Calculated properties

- bilayer with MoSTe on top of WSeS: r²SCAN+rVV10 with HSE06 band edges (remark: this method failed a lab check: barrier for holes) valence band lineup (WSeS measured from MoSTe) -1.084 eV
- F-43m CdTe(110)/Fm-3m Rb2Se(110) heterojunction: r²SCAN+rVV10 with HSE06 band edges valence band lineup (CdTe measured from Rb2Se) 0.66 eV, conduction band lineup (CdTe measured from Rb2Se) -0.68 eV